Formula & System & Functional & Remark & Stable charge state at the VBM of amorphous Si$_{3}$N$_{4}$ [e] & q at E$_{F}$ = E$_{CBM}$ of amorphous Si$_{3}$N$_{4}$ [e] \\
\hline
interstitial O atom in the vicinity of the SiO$_{2}$/Si$_{3}$N$_{4}$ interface & on the a-Si$_{3}$N$_{4}$ side, 1.5 Å from interface 2, bonds to Si: 3 at charge +2, 2 at charge -2 & HISS & one site in one model; shallow levels aren't counted; includes a wider rearrangement of the stack; the defect moves or rebonds away from this site; its depth differs with its charge & 2 & -2 \\